Crystal	Theory	Remark	Result
lone Bi adatom on stepped Pt(111) at the B step (triangular microfacet)	GGA-PBEsol	the same calculation in r2SCAN+rVV10 missed its lab check on barriers	terrace migration energy for hopping, upper terrace 0.252 eV; E_a for hopping along the step foot 0.595 eV; activation energy for hopping down over the step edge, starting at the upper edge 0.589 eV; E_ES (hopping), descent saddle relative to terrace saddle 0.377 eV; descent saddle-point energy for the exchange mechanism, relative to the upper-edge adsorption site 0.766 eV; Ehrlich–Schwoebel barrier for exchange (step-descent saddle energy minus terrace saddle energy) 0.553 eV
a single Ni adatom at a B step (with a triangular microfacet) of Cu(111)	RPBE	the same calculation in r2SCAN+rVV10 missed its lab check on barriers	terrace migration energy for hopping, upper terrace 0.043 eV; E_a for hopping along the step foot 0.331 eV; activation energy for hopping down over the step edge, starting at the upper edge 0.582 eV; E_ES (hopping), descent saddle relative to terrace saddle 0.519 eV; descent saddle-point energy for the exchange mechanism, relative to the upper-edge adsorption site 0.099 eV; Ehrlich–Schwoebel barrier for exchange (step-descent saddle energy minus terrace saddle energy) 0.037 eV
a single Sb adatom at a B step (with a triangular microfacet) of Hf(0001)	RPBE	the same calculation in r2SCAN+rVV10 missed its lab check on barriers	terrace migration energy for hopping, upper terrace 0.122 eV; E_a for hopping along the step foot 0.374 eV; Ehrlich–Schwoebel barrier for exchange (step-descent saddle energy minus terrace saddle energy) 0.117 eV
a single Bi adatom at a B step (with a triangular microfacet) of Zn(0001)	GGA-PBEsol	the same calculation in r2SCAN+rVV10 missed its lab check on barriers; the adatom is metastable, as it's lower once it enters or rearranges the surface	terrace migration energy for hopping, upper terrace 0.052 eV; E_a for hopping along the step foot 0.324 eV; activation energy for hopping down over the step edge, starting at the upper edge 0.763 eV; E_ES (hopping), descent saddle relative to terrace saddle 0.020 eV
lone Ti adatom on stepped Os(0001) at the B step (triangular microfacet)	GGA-PBEsol	the same calculation in r2SCAN+rVV10 missed its lab check on barriers	terrace migration energy for hopping, upper terrace 0.424 eV; E_a for hopping along the step foot 0.343 eV; activation energy for hopping down over the step edge, starting at the upper edge 0.834 eV; E_ES (hopping), descent saddle relative to terrace saddle 0.609 eV; descent saddle-point energy for the exchange mechanism, relative to the upper-edge adsorption site 1.381 eV; Ehrlich–Schwoebel barrier for exchange (step-descent saddle energy minus terrace saddle energy) 1.156 eV
lone In adatom on stepped Au(111) at the B step (triangular microfacet)	RPBE	the same calculation in r2SCAN+rVV10 missed its lab check on barriers	terrace migration energy for hopping, upper terrace 0.050 eV; E_a for hopping along the step foot 0.081 eV; activation energy for hopping down over the step edge, starting at the upper edge 0.131 eV; E_ES (hopping), descent saddle relative to terrace saddle 0.085 eV; descent saddle-point energy for the exchange mechanism, relative to the upper-edge adsorption site 0.222 eV; Ehrlich–Schwoebel barrier for exchange (step-descent saddle energy minus terrace saddle energy) 0.176 eV
Pd monomer at a close-packed step on Ta(110)	r2SCAN+rVV10	this method missed its lab check on barriers; the program warned about an electronic state; the slab's magnetism may be an artefact	terrace migration energy for hopping, upper terrace 0.548 eV; activation energy for hopping down over the step edge, starting at the upper edge 1.180 eV; E_ES (hopping), descent saddle relative to terrace saddle 0.771 eV; descent saddle-point energy for the exchange mechanism, relative to the upper-edge adsorption site 1.120 eV; Ehrlich–Schwoebel barrier for exchange (step-descent saddle energy minus terrace saddle energy) 0.710 eV
single Nb adatom at an A step (with a square microfacet) of Ag(111)	RPBE	the same calculation in r2SCAN+rVV10 missed its lab check on barriers; the adatom is metastable, as it's lower once it enters or rearranges the surface	terrace migration energy for hopping, upper terrace 0.041 eV; E_a for hopping along the step foot 0.326 eV; activation energy for hopping down over the step edge, starting at the upper edge 0.637 eV; E_ES (hopping), descent saddle relative to terrace saddle 0.627 eV; descent saddle-point energy for the exchange mechanism, relative to the upper-edge adsorption site 0.014 eV; Ehrlich–Schwoebel barrier for exchange (step-descent saddle energy minus terrace saddle energy) 0.003 eV
a single Ag adatom at a close-packed step of V(110)	RPBE	the same calculation in r2SCAN+rVV10 missed its lab check on barriers	terrace migration energy for hopping, upper terrace 0.171 eV; E_a for hopping along the step foot 0.157 eV; activation energy for hopping down over the step edge, starting at the upper edge 0.544 eV; E_ES (hopping), descent saddle relative to terrace saddle 0.507 eV; descent saddle-point energy for the exchange mechanism, relative to the upper-edge adsorption site 0.539 eV; Ehrlich–Schwoebel barrier for exchange (step-descent saddle energy minus terrace saddle energy) 0.502 eV
a single Ti adatom at an A step (with a square microfacet) of Rh(111)	r2SCAN+rVV10	this method missed its lab check on barriers; the slab's magnetism may be an artefact	terrace migration energy for hopping, upper terrace 0.302 eV; E_a for hopping along the step foot 0.457 eV; activation energy for hopping down over the step edge, starting at the upper edge 0.731 eV; E_ES (hopping), descent saddle relative to terrace saddle 0.741 eV; descent saddle-point energy for the exchange mechanism, relative to the upper-edge adsorption site 0.348 eV; Ehrlich–Schwoebel barrier for exchange (step-descent saddle energy minus terrace saddle energy) 0.357 eV
a single Ir adatom at a close-packed step of Nb(110)	r2SCAN+rVV10	this method missed its lab check on barriers; the adatom is metastable, as it's lower once it enters or rearranges the surface; the program warned about an electronic state; the slab's magnetism may be an artefact	terrace migration energy for hopping, upper terrace 0.570 eV; activation energy for hopping down over the step edge, starting at the upper edge 1.575 eV; E_ES (hopping), descent saddle relative to terrace saddle 1.100 eV; descent saddle-point energy for the exchange mechanism, relative to the upper-edge adsorption site 0.352 eV; Ehrlich–Schwoebel barrier for exchange (step-descent saddle energy minus terrace saddle energy) -0.124 eV
single Mg adatom at an A step (with a square microfacet) of Ru(0001)	r2SCAN+rVV10	this method missed its lab check on barriers; the program warned about an electronic state; the slab's magnetism may be an artefact	terrace migration energy for hopping, upper terrace 0.066 eV; activation energy for hopping down over the step edge, starting at the upper edge 0.288 eV
single Pd adatom at an A step (with a square microfacet) of Al(111)	r2SCAN+rVV10	this method missed its lab check on barriers; the adatom is metastable, as it's lower once it enters or rearranges the surface	terrace migration energy for hopping, upper terrace 0.071 eV; E_a for hopping along the step foot 0.654 eV; activation energy for hopping down over the step edge, starting at the upper edge 0.693 eV; E_ES (hopping), descent saddle relative to terrace saddle 0.567 eV; descent saddle-point energy for the exchange mechanism, relative to the upper-edge adsorption site 0.008 eV; Ehrlich–Schwoebel barrier for exchange (step-descent saddle energy minus terrace saddle energy) -0.118 eV